transition-state theory on rev-vdW-DF2//r2SCAN+rVV10 (no better than guessing on published processes) run on clean copper (111) versus OH-terminated amorphous SiO2 (4.1 OH/nm²), initial uptake of HfCl4 after the inhibitor 3-hexyne (100 Pa; a layer with a one-molecule gap in each cell wherever it stays), at 10 Pa precursor (remark: this method missed its lab check on sticking probabilities; first steps on ideal surfaces, not a film's selectivity; one patch of a glass that a learned potential made; the limits are for a further step that takes 1 s or no time; the slab has a lower form; this approach missed its lab check on selectivity) finished: lower limit of log10 of the uptake rate on Cu(111) over that on SiO2 (150 °C) = -8.7, lower limit of log10 of the uptake rate on Cu(111) over that on SiO2 (350 °C) = -10.1, upper limit of log10 of the uptake rate on Cu(111) over that on SiO2 (150 °C) = 0.1, upper limit of log10 of the uptake rate on Cu(111) over that on SiO2 (350 °C) = 0.9